DFT results

Q: What does RPBE//rev-vdW-DF2 give for Zn(C2H5)(hfac)(ads) on Ir(111) (hfac: hexafluoroacetylacetonate) (remark: the same calculation in rev-vdW-DF2 missed its lab check; some starts fell apart, so it may be short-lived)?
A: The binding energy to the surface (negative if bound) is 0.10 eV and the formation energy (reference states: Zn(s), CH4(g), H2O(g), HF(g), H2(g)) is 12.96 eV.

Q: What does rev-vdW-DF2 give for HI adsorbed on Ru(0001) with an Cl precoverage of 7.9 nm⁻² (A = 1.02 nm²) (remark: this method missed its lab check on clean surfaces; an adsorbed state may be short-lived)?
A: The binding energy to the surface (negative if bound) is -0.19 eV.

Task: estimate the RPBE//rev-vdW-DF2 result for MoOI2 adsorbed on Mo(110) precovered with 8.0 O per nm² (1.12 nm² cell) (remark: the same calculation in rev-vdW-DF2 missed its lab check on clean surfaces; the layer rearranges into a higher form than its reference, and a lower one may exist).
Answer: binding energy to the surface (negative if bound) -2.25 eV

Task: estimate the HSE06-D3//r2SCAN+rVV10 result for H2S adsorbed on bare anatase TiO2(101) (coverage 0.86 per nm², intact) (remark: not checked against measurements).
Answer: ΔE_ads (negative means binding) -0.80 eV

Task: estimate the vdW-DF2 result for adsorption of Pt(acac)2 on bare Cu(111) (non-dissociative adsorption, θ = 0.67 nm⁻²) (remark: the same calculation in r2SCAN+rVV10 missed its lab check).
Answer: ΔE_ads (negative means binding) -1.20 eV

Task: estimate the ωB97M-V//r2SCAN+rVV10 result for SiH3(NiPr2) adsorbed on a β-Si3N4(0001) surface terminated with 6.0 NH2 nm⁻² and 6.0 NH nm⁻² (non-dissociative adsorption, θ = 0.67 nm⁻²) (remark: not checked against measurements).
Answer: ΔE_ads (negative means binding) -0.60 eV

Task: estimate the rev-vdW-DF2//r2SCAN+rVV10 result for H2O adsorption on the bare alpha-quartz SiO2(0001) slab capped by siloxane bridges (non-dissociative adsorption, θ = 0.70 nm⁻²) (remark: not checked against measurements).
Answer: ΔE_ads (negative means binding) -0.17 eV

Task: estimate the ωB97M-V//r2SCAN+rVV10 result for pyridine adsorbed on fluorinated monoclinic HfO2(001), with 7.6 bridging F per nm² (non-dissociative adsorption, θ = 0.95 nm⁻²) (remark: not checked against measurements; one of several forms of this termination; the surface is metastable, as it has a lower form).
Answer: ΔE_ads (negative means binding) -1.66 eV

Task: estimate the optB88-vdW//rev-vdW-DF2 result for Al(C2H5)3 adsorbed on (111)-oriented Al3Sc with Al/Sc termination after predeposition of 10.3 Sc atoms/nm² (A = 1.16 nm²) (remark: the same calculation in rev-vdW-DF2 missed its lab check on clean surfaces; the surface itself rearranges).
Answer: binding energy to the surface (negative if bound) -2.95 eV and change in adsorption energy relative to the clean surface (positive = weaker binding) -1.46 eV

Task: estimate the r2SCAN+rVV10 result for Zr(NEtMe)4 adsorbed on Si(100)-(2×1), with one F on each dimer atom (coverage 0.42 per nm², intact) (remark: not checked against measurements; partly dissociated, with a bond stretched by over 18%; at best metastable, as a reacted form is lower in r2SCAN+rVV10).
Answer: ΔE_ads (negative means binding) -1.62 eV

Q: What does rev-vdW-DF2//r2SCAN+rVV10 give for SiH4 on the fully Ge–H terminated Ge(110) surface (non-dissociative adsorption, θ = 0.74 nm⁻²) (remark: not checked against measurements)?
A: The ΔE_ads (negative means binding) is -0.15 eV.

Q: What does RPBE-D3//r2SCAN+rVV10 give for adsorbed H2O on a hydroxylated α-Al2O3(0001) slab with 5.1 terminal OH and 5.1 bridging OH per square nanometre (non-dissociative adsorption, θ = 0.73 nm⁻²) (remark: not checked against measurements)?
A: The ΔE_ads (negative means binding) is -0.85 eV.

Q: What does r2SCAN+rVV10 give for iPrOH adsorbed on fluorinated β-Ga2O3(010), with 2.9 terminal F and 8.7 bridging F per nm² (non-dissociative adsorption, θ = 0.73 nm⁻²) (remark: not checked against measurements; the surface is metastable, as it has a lower form; a bond of the surface opens)?
A: The ΔE_ads (negative means binding) is -2.03 eV.

Task: estimate the rev-vdW-DF2 result for Ni(acac)2 adsorbed on Al/Ni-terminated NiAl(110) precovered with 21.9 Ni per nm² (1.64 nm² cell, acac: acetylacetonate) (remark: this method missed its lab check on clean surfaces; the program warned about an electronic state).
Answer: binding energy to the surface (negative if bound) -3.12 eV

Q: What does r2SCAN+rVV10 give for atomic F adsorbed on GaN(0001), with H on three in four of the top Ga atoms (0.95 adsorbates per nm²) (remark: not checked against measurements; a self-trapped state could be lower; the gap nearly closes, so it's sensitive to the cell and method; the slab has an unscreened polarization field; at best metastable, as a reacted form is lower in r2SCAN+rVV10)?
A: The ΔE_ads (negative means binding) is -3.03 eV and the adsorption energy using one-half the total energy of free F2 as the zero is -2.17 eV.

Task: estimate the RPBE-D3//r2SCAN+rVV10 result for SiMe3(NHSiMe3) adsorbed on bare monoclinic ZrO2(-111) (non-dissociative adsorption, θ = 0.75 nm⁻²) (remark: not checked against measurements; at best metastable, as a reacted form is lower in r2SCAN+rVV10).
Answer: ΔE_ads (negative means binding) -1.19 eV

Q: What does r2SCAN+rVV10 give for benzotriazole adsorbed on bare NiSi(010), in the setting Pnma, whose b is the shortest axis (coverage 0.89 per nm², intact) (remark: not checked against measurements; the thin slab distorts; the surface is metastable, as it has a lower form)?
A: The ΔE_ads (negative means binding) is -2.07 eV.

Q: What does optB88-vdW//rev-vdW-DF2 give for I* on Si-terminated C54-TiSi2(111) (Si precoverage 17.6 nm⁻²) (A = 1.36 nm²) (remark: the same calculation in rev-vdW-DF2 missed its lab check on clean surfaces; the surface itself rearranges; the layer rearranges into a lower form than its reference; the layer has a lower arrangement that the search missed; the search may have missed a lower arrangement of the layer)?
A: The binding energy to the surface (negative if bound) is -3.07 eV and the change in adsorption energy relative to the clean surface (positive = weaker binding) is -0.63 eV.

Task: estimate the r2SCAN+rVV10 result for EtCOOH adsorbed on bare cubic TaN(100), distorted (coverage 0.65 per nm², intact) (remark: this method missed its lab check; the thin slab distorts; the surface is metastable, as it has a lower form; at best metastable, as a reacted form is lower in r2SCAN+rVV10).
Answer: ΔE_ads (negative means binding) -2.15 eV

Q: What does rev-vdW-DF2 give for BuOH adsorbed on bare W(110) (non-dissociative adsorption, θ = 0.88 nm⁻²) (remark: the same calculation in r2SCAN+rVV10 missed its lab check)?
A: The ΔE_ads (negative means binding) is -1.16 eV.

Q: What does rev-vdW-DF2 give for OH adsorbate on a clean TiN(100) substrate (non-dissociative adsorption, θ = 0.86 nm⁻²) (remark: the same calculation in r2SCAN+rVV10 missed its lab check)?
A: The ΔE_ads (negative means binding) is -4.03 eV.

Task: estimate the HSE06-D3//r2SCAN+rVV10 result for SiMe3(OMe) adsorbed on bare Cu2O(111) (non-dissociative adsorption, θ = 0.81 nm⁻²) (remark: not checked against measurements).
Answer: ΔE_ads (negative means binding) -1.38 eV

Task: estimate the r2SCAN+rVV10//rev-vdW-DF2 result for SiH3Cl adsorbed on Si-terminated t-WSi2(112) (remark: the same calculation in rev-vdW-DF2 missed its lab check).
Answer: binding energy to the surface (negative if bound) -0.35 eV and formation energy w.r.t. SiH4(g) + HCl(g) + H2(g) -1.14 eV

Task: estimate the r2SCAN+rVV10//rev-vdW-DF2 result for NbCl5 adsorbed on the (10-12) facet of NbSi2 with Si as the terminating layer (remark: the same calculation in rev-vdW-DF2 missed its lab check).
Answer: binding energy to the surface (negative if bound) -2.65 eV and formation energy with Nb(s), HCl(g) and H2(g) as reference states -6.39 eV